Simulation summary

DFT (r2SCAN) run on GeO2 (space group Cc, #9) finished: energy of formation = -1.73 eV per atom [experiment: GeO2 (hexagonal, P3121): formation enthalpy -551 kJ/mol, or -1.904 eV/atom (298 K)]
rVV10 run on LaBiO2I2 (space group P4mm, #99) finished: energy of formation = -2.15 eV per atom
rVV10 run on Sn2PtSe6 (space group P-3m1, #164) finished: energy of formation = -0.32 eV per atom
revTPSS run on In2Ga3PAs4 (space group R3m) (remark: doubtful: it includes the strain energy of another functional's geometry) finished: energy of formation = -0.23 eV per atom
hybrid DFT (HSE06) run on TiPd5 (space group Cmmm, #65) finished: energy of formation = -0.60 eV per atom
DFT (LDA) run on RbLiO6 (space group C2/m) (remark: doubtful: it includes the strain energy of another functional's geometry) finished: energy of formation = -0.83 eV per atom
r2SCAN+D3(BJ) run on ScZn2SbSO5 (space group P1) (remark: doubtful: it includes the strain energy of another functional's geometry) finished: energy of formation = -1.94 eV per atom
hybrid DFT (HSE06) run on AgInSnTe3Se (space group P1, #1) finished: energy of formation = -0.36 eV per atom